Calculated properties

Within DFT-HSE06, Os on Hf's site in monoclinic HfO2 (P21/c) (net spin 0 μB at charge -2 and 1 μB at charge -3) (remark: a lower electronic state was found; one charge is never the lowest (negative U); such values missed their lab check) is found to have a Franck–Condon shift dFC in charge state -2, from the geometry of charge state -3 of 2.17 eV.